Computed values

Within LAK with a full core hole on r²SCAN geometries, an O atom (neighbours Ga at 1.88 Å (which has 5 O), Zn at 1.96 Å (4 O), Zn at 2.02 Å (4 O), In at 2.23 Å (6 O)) in amorphous InGaZnO<sub>4</sub> quenched at 3 K/ps (undefected host, quenched structure no. 1, broadening width 1 eV, energies corrected to reproduce the experimental peak in ZnO) (remark: not checked against measurements; a learned potential made the glass) is found to have an O K-edge XANES peak height (absolute cross section, peak 1 of 2) of 1.20 Mb and an O K-edge XAS peak cross-section (peak 2 of 2) of 0.37 Mb.